Simulation summary

At the DFT-PBE level, WTiO4 (Cmmm, no. 65) shows a cell volume per atom of 11.1 A^3/atom.

At the DFT (LDA) level, CrTiCN (P4/mmm, no. 123) (remark: not the ground state) shows a DOS within ~0.2 eV of EF of 0.786 states/eV per atom, a mean carrier speed at the Fermi energy of 3.045 10⁵ m/s, a spin polarisation near the Fermi level of 44.60 % and a max. atomic spin moment ms of 1.292 μ_B.